{"compound": "amorphous InGaZnO4 (cooled at 270 K/ps)", "system": "In atom (bonded to 5 O at 2.04 to 2.27 Å), defect-free, quenched sample 3", "method": "HSE06 on r2SCAN geometries", "remark": "such values missed their lab check, which had only other elements; a learned potential made the glass; the sign means little, as η is near 1", "quadrupole coupling C_Q of ¹¹⁵In [MHz]": 260}